DFT results

r2SCAN+rVV10 run on SnF4 (space group P21/c) finished: E_f = -2.6 eV/atom [experimental value: SnF4 (I4/mmm): formation enthalpy -1188 kJ/mol (298.15 K)]
r²SCAN run on K4Mo5O15(SeO3)2·2H2O (space group C2) finished: E_f = -1.8 eV/atom
r2SCAN+rVV10 run on C4H4N4O8 (space group P-1) finished: E_f = -0.1 eV/atom
r²SCAN run on La4Ir6O19 (space group I23) finished: E_f = -1.9 eV/atom
r²SCAN run on CsTl2AsO4 (space group Imm2) finished: E_f = -1.4 eV/atom
r²SCAN run on Ca2CuAu3Sn4 (space group P-4m2) finished: E_f = -0.4 eV/atom
r²SCAN run on Mg2Co3Ge (space group P63/mmc) finished: E_f = -0.1 eV/atom
r²SCAN run on Sc3Mg2In (space group P-3m1) finished: E_f = -0.3 eV/atom